Computed values

[DFT (PBEsol)] AgCu2AuSn2 in Cmcm, (010) surface, 18.9 Å film: N(E) within ~0.2 eV of EF = 0.357 states/eV per atom
[BEEF-vdW] CaNiAsN in P4/nmm, tetragonal, (100)-oriented surface, 7.3 Å thick film: N(E) within ~0.2 eV of EF = 0.519 states/eV per atom
[r2SCAN+D3(BJ)] Mo₂ReSe₆ in Cm, monoclinic, freestanding sheet, 2 ML: N(E) within ~0.2 eV of EF = 0.439 states/eV per atom
[HSE12s] La3Pt2Ge4 in C2/m, (010) surface, 6.5 Å film: N(E) within ~0.2 eV of EF = 0.499 states/eV per atom
[DFT (r2SCAN)] Ni₈Sn₂Sb in Immm, orthorhombic, (001)-oriented surface, 10.9 Å thick film: N(E) within ~0.2 eV of EF = 0.775 states/eV per atom
[r2SCAN+rVV10] MgNi in P6₃/mmc, hexagonal, (101̄0)-oriented surface, 8.6 Å thick film: N(E) within ~0.2 eV of EF = 0.636 states/eV per atom
[hybrid DFT (HSE06)] Sc₂BiS in R3̄m, rhombohedral, (112̄0)-oriented surface, 7.6 Å thick film: N(E) within ~0.2 eV of EF = 0.415 states/eV per atom
[DFT (r2SCAN)] Fe₆SiGe₂ in P6̄2m, hexagonal, (101̄0)-oriented surface, 5.6 Å thick film: N(E) within ~0.2 eV of EF = 0.686 states/eV per atom, spin polarization near EF = -42.38 %, largest local spin magnetic moment μ_spin = 2.920 Bohr magnetons
[hybrid DFT (HSE06)] Mg₂B in P3̄m1, trigonal: N(E) within ~0.2 eV of EF = 0.236 states/eV per atom
[HSE12] Ag₂Cu₃Al in P2/m, monoclinic, (110)-oriented surface, 9.4 Å thick film: N(E) within ~0.2 eV of EF = 0.247 states/eV per atom
[HISS] Ba₂MgAu in R3m, rhombohedral: N(E) within ~0.2 eV of EF = 0.734 states/eV per atom, mean carrier speed at the Fermi energy = 4.445 10⁵ m/s
[DFT (LDA)] PtTe₂ (platinum ditelluride) in P6₃mc, hexagonal: N(E) within ~0.2 eV of EF = 0.352 states/eV per atom
[WC] Fe₃Ir in Pmmn, orthorhombic, (100)-oriented surface, 8.0 Å thick film (remark: doubtful): N(E) within ~0.2 eV of EF = 1.147 states/eV per atom, spin polarization near EF = -19.65 %, largest local spin magnetic moment μ_spin = 2.226 Bohr magnetons
[MS-B86bl] ZrAuZn₂ in F4̄3m, cubic: N(E) within ~0.2 eV of EF = 0.347 states/eV per atom, mean carrier speed at the Fermi energy = 6.558 10⁵ m/s
[HSE12s] TaMnGe in P6̄2m, hexagonal, (101̄0)-oriented surface, 11.1 Å thick film: N(E) within ~0.2 eV of EF = 0.320 states/eV per atom, spin polarization near EF = 3.22 %, largest local spin magnetic moment μ_spin = 4.055 Bohr magnetons
[DFT (r2SCAN)] MgY₆Ru₅ in Immm, orthorhombic, (001)-oriented surface, 21.6 Å thick film: N(E) within ~0.2 eV of EF = 0.704 states/eV per atom
[DFT (r2SCAN)] TiV₅, thin (110)-oriented layer, ~14 Å slab cut parallel to {211} of the cubic parent structure, with Cr occupying the outermost V sites: N(E) within ~0.2 eV of EF = 1.389 states/eV per atom
[r2SCAN+D3(BJ)] BaIrO₃ (barium iridate) in P6₃mc, hexagonal, (101̄0)-oriented surface, 9.9 Å thick film: N(E) within ~0.2 eV of EF = 0.425 states/eV per atom
[hybrid DFT (HSE06)] Pd₆AuSb₂ in C2/m, monoclinic, (010)-oriented surface, 4.1 Å thick film: N(E) within ~0.2 eV of EF = 0.424 states/eV per atom
[hybrid DFT (HSE06)] La4RuAu in C2/c, (001) surface, 12.2 Å film: N(E) within ~0.2 eV of EF = 0.807 states/eV per atom
[hybrid DFT (HSE06)] PtPd₂Cu in Cmcm, orthorhombic, (001)-oriented surface, 9.6 Å thick film (remark: doubtful): N(E) within ~0.2 eV of EF = 0.788 states/eV per atom
[SOGGA] CoNi2Zn in I4/mmm: N(E) within ~0.2 eV of EF = 1.223 states/eV per atom, mean carrier speed at the Fermi energy = 2.093 10⁵ m/s, spin polarization near EF = -70.87 %, largest local spin magnetic moment μ_spin = 1.565 Bohr magnetons
[hybrid DFT (HSE06)] Sc₅Pd₄Zn in P4/mmm, tetragonal, (110)-oriented surface, 4.6 Å thick film: N(E) within ~0.2 eV of EF = 0.572 states/eV per atom
[GAM] Fe₂Co₂Ge, thin (0001)-oriented layer, approximately 12 Å thick, indexed in the ordered unit cell, with Ru on the outermost Fe sites: N(E) within ~0.2 eV of EF = 0.577 states/eV per atom, spin polarization near EF = -33.16 %, largest local spin magnetic moment μ_spin = 2.821 Bohr magnetons
[DFT (PBEsol)] Ca₅Zn₄Ga in P4/mmm, tetragonal: N(E) within ~0.2 eV of EF = 0.629 states/eV per atom, VRH shear modulus G = 25.73 GPa, isotropic Young's modulus in the Voigt–Reuss–Hill (VRH) scheme = 62.96 GPa, c11 = 58.17 GPa, c12 = 29.76 GPa, c13 = 26.24 GPa
[AM05] RuRhPt₂Al₄ in P4mm, tetragonal, (110)-oriented surface, 10.9 Å thick film: N(E) within ~0.2 eV of EF = 0.341 states/eV per atom
[hybrid DFT (HSE06)] CrCo₂Ge in Fm3̄m, cubic, (110)-oriented surface, 4.0 Å thick film: N(E) within ~0.2 eV of EF = 0.221 states/eV per atom, spin polarization near EF = 25.20 %, largest local spin magnetic moment μ_spin = 3.128 Bohr magnetons
[HISS] Mg₅Pd₄In₄ in I4/m, tetragonal, (101)-oriented surface, 9.9 Å thick film: N(E) within ~0.2 eV of EF = 0.328 states/eV per atom
[DFT (PBEsol)] Nb2MnPd in P4/mmm, (110) surface, 6.1 Å film (remark: doubtful): N(E) within ~0.2 eV of EF = 0.617 states/eV per atom
[hybrid DFT (HSE06)] BaSr2Zn, (110) film, about 8 Å thick (on the ordered crystal's own axes), with La for the outermost Ba: N(E) within ~0.2 eV of EF = 0.867 states/eV per atom
[DFT (r2SCAN)] IrRh2In3, (010) film, about 13 Å thick ({110} on the underlying cubic axes), with Ga for the outermost In: N(E) within ~0.2 eV of EF = 0.533 states/eV per atom
[MVS] VMo₂ in I4/mmm, tetragonal, (001)-oriented surface, 18.4 Å thick film: N(E) within ~0.2 eV of EF = 1.008 states/eV per atom